Simulation summary

formula  space group  functional  remark  highest phonon wavenumber at q = 0 (without LO–TO splitting) [cm-1]
N2S3Sc4  C2/m, monoclinic  r2SCAN  without LO-TO splitting  734
BCrMgO4  Pnma, orthorhombic  r2SCAN+U  without LO-TO splitting  1002
F6Ni3O6Sb4  I-43m, cubic  r2SCAN+U  has imaginary modes; without LO-TO splitting  722
Cm6HfO12  R-3, rhombohedral  r2SCAN  without LO-TO splitting  675
alpha-MnSe  Fm-3m  r2SCAN  without LO-TO splitting  151
Ba3Sc2O5Se  P4/mmm  r2SCAN  without LO-TO splitting  717
Sr2Zn2O2TeSe  P3m1  r2SCAN  without LO-TO splitting  593
Br3CeCl  C2/m, monoclinic  r2SCAN+rVV10  without LO-TO splitting  241